In9Th7 in Amm2
functional: GGA-PBE
magnetic moment: 0.00 μB per atom

zinc orthotellurate in R3
functional: HSE06
magnetic moment: 0.00 μB per atom

potassium metavanadate in Amm2
functional: r²SCAN
magnetic moment: 0.00 μB per atom

HgLuSeI in Cmcm
functional: r2SCAN+D4
magnetic moment: 0.00 μB per atom

CuSrO2 in Cmcm
functional: rev-vdW-DF2
magnetic moment: 0.00 μB per atom

PaPtIn in F-43m
functional: r²SCAN
magnetic moment: 0.00 μB per atom

PtCs2S2 in Immm
functional: r²SCAN
magnetic moment: 0.00 μB per atom

LaZrZn2 in P4/mmm
functional: r²SCAN
magnetic moment: 0.00 μB per atom

Zr2PN in P63/mmc
functional: r2SCAN+rVV10
magnetic moment: 0.00 μB per atom

strontium hydroxide in Pnma
functional: optB86b-vdW
magnetic moment: 0.00 μB per atom

Ru3V3Si2 in R32
functional: r2SCAN+rVV10
magnetic moment: 0.00 μB per atom

Ag3AsBr6 in C2/m
functional: r²SCAN
magnetic moment: 0.00 μB per atom